DFT results

Q: What does r²SCAN give for Ba3TiO4(O2) (space group R3c)?
A: The calculated density is 5.33 g/cm3, the signed distance to the hull of all other phases (positive above) is 69 meV atom⁻¹ and the cohesion energy is 5.64 eV per atom.

Q: What does r²SCAN give for Hf3Si (space group P42/n)?
A: The calculated density is 11.82 g/cm3, the signed distance to the hull of all other phases (positive above) is 39 meV atom⁻¹, the cohesion energy is 6.49 eV per atom and the D(E$_{F}$) is 0.78 per eV per atom.

Task: estimate the PBEsol result for Ta$_{6}$LiC$_{6}$F$_{2}$ (space group P-4m2).
Answer: calculated density 11.88 g/cm3, signed distance to the hull of all other phases (positive above) 60 meV atom⁻¹ and D(E$_{F}$) 0.20 per eV per atom

Q: What does r²SCAN give for Ni$_{7}$Ta$_{8}$B$_{6}$ (space group P-6)?
A: The calculated density is 12.51 g/cm3, the signed distance to the hull of all other phases (positive above) is 360 meV atom⁻¹, the cohesion energy is 6.64 eV per atom and the D(E$_{F}$) is 0.79 per eV per atom.

Q: What does r²SCAN give for Ni$_{3}$FeSi$_{8}$ (space group Pm-3m)?
A: The calculated density is 4.95 g/cm3, the signed distance to the hull of all other phases (positive above) is -30 meV atom⁻¹, the cohesion energy is 5.03 eV per atom and the D(E$_{F}$) is 0.17 per eV per atom.

Task: estimate the r2SCAN+rVV10 result for Bi$_{13}$Sc$_{26}$La (space group P4mm).
Answer: calculated density 6.70 g/cm3, signed distance to the hull of all other phases (positive above) 36 meV atom⁻¹, cohesion energy 4.31 eV per atom and D(E$_{F}$) 0.67 per eV per atom

Task: estimate the r²SCAN result for Ta2Ni3Zn (space group P63/mmc).
Answer: calculated density 12.77 g/cm3, signed distance to the hull of all other phases (positive above) 68 meV atom⁻¹, cohesion energy 5.44 eV per atom and D(E$_{F}$) 0.77 per eV per atom

Task: estimate the r²SCAN result for V3Re4Co (space group Im-3m).
Answer: calculated density 14.64 g/cm3, signed distance to the hull of all other phases (positive above) 96 meV atom⁻¹, cohesion energy 6.35 eV per atom and D(E$_{F}$) 0.75 per eV per atom

Task: estimate the PBEsol result for Pd$_{5}$Mg$_{2}$P$_{2}$ (space group P4/mmm).
Answer: calculated density 7.87 g/cm3, signed distance to the hull of all other phases (positive above) -14 meV atom⁻¹ and D(E$_{F}$) 0.19 per eV per atom

Task: estimate the r²SCAN result for Co$_{3}$Si$_{5}$Sb (space group P-3m1).
Answer: calculated density 5.66 g/cm3, signed distance to the hull of all other phases (positive above) 88 meV atom⁻¹, cohesion energy 4.74 eV per atom and D(E$_{F}$) 0.38 per eV per atom

Task: estimate the r²SCAN result for Co$_{3}$Si$_{6}$H (space group P-3m1).
Answer: calculated density 4.83 g/cm3, signed distance to the hull of all other phases (positive above) 75 meV atom⁻¹, cohesion energy 4.74 eV per atom and D(E$_{F}$) 0.26 per eV per atom

Q: What does r²SCAN give for Zr$_{3}$Te (space group Amm2)?
A: The calculated density is 6.81 g/cm3, the signed distance to the hull of all other phases (positive above) is 197 meV atom⁻¹, the cohesion energy is 5.21 eV per atom and the D(E$_{F}$) is 0.85 per eV per atom.

Q: What does r²SCAN give for ZrHf$_{3}$Mg$_{2}$Ca$_{2}$O$_{12}$ (space group P4$_{1}$)?
A: The calculated density is 6.52 g/cm3, the signed distance to the hull of all other phases (positive above) is 45 meV atom⁻¹ and the cohesion energy is 6.83 eV per atom.

Q: What does r²SCAN give for ReW$_{2}$Ta$_{2}$ (space group I4/mmm)?
A: The calculated density is 18.56 g/cm3, the signed distance to the hull of all other phases (positive above) is -21 meV atom⁻¹, the cohesion energy is 8.17 eV per atom and the D(E$_{F}$) is 0.24 per eV per atom.

Q: What does r²SCAN give for Zn5O4 (space group P-4m2)?
A: The calculated density is 5.50 g/cm3, the cohesion energy is 3.43 eV per atom and the D(E$_{F}$) is 0.031 per eV per atom.

Experiment gives Ni3Al (Pm-3m) a density of 7.5 g/cm³ and a cohesive energy of 4.62 eV per atom (L1_2).
Q: What does r²SCAN give for gamma′-Ni3Al (space group Pm-3m)?
A: The calculated density is 7.69 g/cm3, the signed distance to the hull of all other phases (positive above) is -34 meV atom⁻¹, the cohesion energy is 4.81 eV per atom and the D(E$_{F}$) is 0.51 per eV per atom.

Q: What does r²SCAN give for ZnNa$_{2}$SiS$_{4}$ (space group I-4)?
A: The calculated density is 2.52 g/cm3, the signed distance to the hull of all other phases (positive above) is 17 meV atom⁻¹ and the cohesion energy is 3.64 eV per atom.

Task: estimate the PBEsol result for ReW$_{4}$ (space group I4/mmm).
Answer: calculated density 19.78 g/cm3, signed distance to the hull of all other phases (positive above) 50 meV atom⁻¹ and D(E$_{F}$) 0.73 per eV per atom

Task: estimate the r²SCAN result for V2Re2C (space group P-3m1).
Answer: calculated density 13.20 g/cm3, signed distance to the hull of all other phases (positive above) 111 meV atom⁻¹, cohesion energy 6.66 eV per atom and D(E$_{F}$) 0.68 per eV per atom

Q: What does r²SCAN give for Li2Zn3O4 (space group P-4m2)?
A: The calculated density is 4.82 g/cm3, the signed distance to the hull of all other phases (positive above) is 54 meV atom⁻¹ and the cohesion energy is 3.81 eV per atom.

Q: What does r²SCAN give for AlMn$_{2}$W$_{3}$ (space group P-3m1)?
A: The calculated density is 12.93 g/cm3, the signed distance to the hull of all other phases (positive above) is 121 meV atom⁻¹, the cohesion energy is 5.65 eV per atom and the D(E$_{F}$) is 0.27 per eV per atom.

Task: estimate the r²SCAN result for Be$_{8}$Zn$_{2}$Li$_{3}$B$_{3}$O$_{16}$ (space group P-4).
Answer: calculated density 3.55 g/cm3, signed distance to the hull of all other phases (positive above) 70 meV atom⁻¹ and cohesion energy 5.78 eV per atom

Q: What does r²SCAN give for Th6In2O (space group Fm-3m)?
A: The calculated density is 10.85 g/cm3, the signed distance to the hull of all other phases (positive above) is 202 meV atom⁻¹, the cohesion energy is 5.50 eV per atom and the D(E$_{F}$) is 1.36 per eV per atom.

Task: estimate the PBEsol result for GeMoO4 (space group C2/m).
Answer: calculated density 6.34 g/cm3, signed distance to the hull of all other phases (positive above) 30 meV atom⁻¹ and D(E$_{F}$) 0.19 per eV per atom